amorphous multicomponent oxide with In, Ga and Zn cations in a mole ratio of 2:3:1, Ga atom (bonded to 4 O at 1.81 to 1.86 Å), pristine structure from quench run 3 / DFT (r2SCAN) (remark: such values missed their lab check; a learned potential made the glass) / quadrupole coupling C_Q of ⁷¹Ga 23.1 MHz / field-gradient asymmetry η 0.36
amorphous multicomponent oxide with In, Ga and Zn cations in a mole ratio of 3:1:1, Ga atom (bonded to 4 O; 3.75 Å from the defect) at an O vacancy (charge +2; the missing O was bonded to 3 In and 1 Zn; nearest metals Zn at 2.1 Å, In at 2.3 Å, In at 2.4 Å, In at 2.6 Å and Ga at 3.8 Å) / LAK on r2SCAN geometries (remark: such values missed their lab check; a learned potential made the glass) / quadrupole coupling C_Q of ⁷¹Ga 30.9 MHz
amorphous In-Ga-Zn oxide (In:Ga:Zn = 1:4:1), Ga atom (bonded to 6 O; 3.82 Å from the defect) at an O vacancy holding two H (charge +2; as one H on metal and a hydroxyl; the missing O was bonded to 1 In, 1 Ga and 1 Zn; nearest metals Ga at 2.0 Å, In at 2.2 Å, Zn at 2.2 Å, Ga at 3.2 Å and Ga at 3.8 Å) / LAK on r2SCAN geometries (remark: such values missed their lab check; a learned potential made the glass) / quadrupole coupling C_Q of ⁷¹Ga -19.0 MHz
amorphous Ga-Zn-O with Ga:Zn = 5:1, Ga atom (bonded to 4 O; 3.85 Å from the defect) at interstitial H (charge -1; as H on metal; nearest metals Ga at 1.6 Å, Ga at 2.3 Å, Ga at 2.8 Å, Ga at 2.9 Å and Zn at 3.0 Å) / DFT (r2SCAN) (remark: such values missed their lab check; a learned potential made the glass; usually not the lowest form at this charge) / quadrupole coupling C_Q of ⁷¹Ga 25.7 MHz / field-gradient asymmetry η 0.67